Simulation summary

underdense amorphous InGaZnO4 of density 5.24 g/cm³, Ga atom (with a share of the trapped electrons; neighbours O at 1.85, 1.92 and 1.93 Å; nearest metal Ga at 2.42 Å; 3.63 Å from the defect) at interstitial H (charge -1; as a hydroxyl; nearest metals Zn at 2.5 Å, Ga at 2.7 Å, In at 2.9 Å, Ga at 3.3 Å and Ga at 3.6 Å) by r²SCAN (remark: not checked against measurements; a learned potential made the glass; metals trap two of the electrons, and in HSE06 such forms are almost never as stable as charge +1; includes a lasting rearrangement of the glass; without the cell's charged background, about 0.2 eV higher per unit of positive charge; with the core hole its sign may differ) → initial-state Ga 1s binding-energy shift (relative to its element's mean in the defect-free film) 0.16 eV, initial-state Ga 1s binding-energy shift (relative to the same atom without the defect) 0.23 eV
am-Ga2O3, Ga atom (with a share of the trapped electrons; neighbours O at 1.91, 2.03, 2.05 and 2.11 Å; nearest metal Ga at 2.41 Å; 4.09 Å from the defect) at interstitial H (charge -1; as a hydroxyl; nearest metals Ga at 2.5 Å, Ga at 2.6 Å, Ga at 2.6 Å, Ga at 2.7 Å and Ga at 3.0 Å) by r²SCAN (remark: not checked against measurements; a learned potential made the glass; metals trap two of the electrons, and in HSE06 such forms are almost never as stable as charge +1; without the cell's charged background, about 0.2 eV higher per unit of positive charge; with the core hole its sign may differ) → initial-state Ga 1s binding-energy shift (relative to its element's mean in the defect-free film) -0.04 eV, initial-state Ga 1s binding-energy shift (relative to the same atom without the defect) -0.58 eV